1. Li3Ga(BO3)2 (P-1), at 300 K: r2SCAN meta-GGA lattice thermal conductivity (κl) along [100] 7.0 W/(m K), κ_lat (b axis) 3.7 W/(m K), lattice part of the thermal conductivity along c 4.1 W/(m K)
2. rhombohedral Ba3O12SrW2Zn2 (R3m), mobile electrons: HSE06 + spin-orbit coupling maximum S²σ/τ at room temperature 17 ×10¹⁰ W/(m K² s), maximum S²σ/τ at 600 K 29 ×10¹⁰ W/(m K² s), maximum S²σ/τ at 900 K 32 ×10¹⁰ W/(m K² s)
3. monoclinic barium copper hafnium sulfide (Ba2Cu2HfS5) (C2/m): r2SCAN meta-GGA ΔE_hull 0.0 meV/atom, cohesive energy 4.96 eV per atom, theoretical density 5.53 g/cm^3, ΔHf (incl. SOC) -1.662 eV per atom
4. CaScS2F (P4/nmm), at 600 K: r2SCAN meta-GGA lattice component of thermal conductivity (κl) 3.3 W/(m K), lattice thermal conductivity κl in the absence of isotopic disorder 3.3 W/(m K), lattice thermal conductivity at a grain size of 100 nm 2.8 W/(m K), lattice thermal diffusivity (D_lat) 1.5 mm²/s, volumetric specific heat at constant volume 2.17 MJ/(m³ K), heat-capacity-weighted anharmonic phonon linewidth as a percentage of frequency 4.3